formula; system; method; result
InN model cluster InCl2(H2O)-NH2 at the first transition state of its indium–nitrogen bond cleavage by HF in aqueous medium; "3 further explicit waters, etchant at 1 mol/L, a path on which the metal first binds the new group; at this point: In-F forms"; ωB97M-V/SMD//B3LYP-D4; "In-N Wiberg bond order (bond to the leaving group) 0.41; intrinsic atomic orbital charge on the central In 1.34 e; intrinsic atomic orbital charge on the leaving N -0.82 e; In-F Wiberg bond order (forming bond) 0.07"
second transition state in the aqueous cleavage of the In-N bond of In(OH)2(H2O)-NHIn(OH)2(H2O) (a cluster model of InN) by H2O2 (keeping its O-O bond); "3 further explicit waters, etchant at 1 mol/L, a path on which the metal first binds the new group; at this point: In-N breaks"; ωB97M-V/SMD//B3LYP-D4; "In-N Wiberg bond order (bond to the leaving group) 0.13; intrinsic atomic orbital charge on the central In 1.55 e; intrinsic atomic orbital charge on the leaving N -1.01 e"
intermediate in the aqueous cleavage of the In-N bond of [In(OH)3-NH2]⁻ (a cluster model of InN in an alkali) by H2O2 (keeping its O-O bond); "3 further explicit waters, etchant at 1 mol/L, a path on which the metal first binds the new group; at this point: with the bond whole and a new group other than water on the metal"; ωB97M-V/SMD//B3LYP-D4; "In-N Wiberg bond order (bond to the leaving group) 0.33; intrinsic atomic orbital charge on the central In 1.54 e; intrinsic atomic orbital charge on the leaving N -0.81 e"
TS2 structure on the In–N cleavage pathway of In(OH)2(H2O)-NHIn(OH)2(H2O) (a molecular model of InN) reacting with HF in water; "3 further explicit waters, etchant at 1 mol/L, a path on which the metal first binds the new group; at this point: In-N breaks and H transfer"; ωB97M-V/SMD//B3LYP-D4; "In-N Wiberg bond order (bond to the leaving group) 0.11; intrinsic atomic orbital charge on the central In 1.63 e; intrinsic atomic orbital charge on the leaving N -1.03 e"
the second transition state in the aqueous cleavage of the In-N bond of In(OH)F(H2O)-NHIn(OH)2(H2O) (a cluster model of InN) by HF2⁻; "3 further explicit waters, etchant at 1 mol/L, a path on which the metal first binds the new group; at this point: In-F forms"; ωB97M-V/SMD//B3LYP-D4; "In-N Wiberg bond order (bond to the leaving group) 0.44; intrinsic atomic orbital charge on the central In 1.60 e; intrinsic atomic orbital charge on the leaving N -1.00 e; In-F Wiberg bond order (forming bond) 0.08"